Simulation summary

Task: estimate the DFT (PBEsol) result for Zr5VN6 in No. 12.
Answer: average distance from the V site to its 6 nearest neighbors 2.224 angstrom

Task: estimate the DFT (PBEsol) result for V3Nb3CN5 in No. 8.
Answer: average distance from the V site to its 6 nearest neighbors 2.106 angstrom

Task: estimate the DFT (PBE) result for TaVCN in Cm.
Answer: average distance from the V site to its 6 nearest neighbors 2.175 angstrom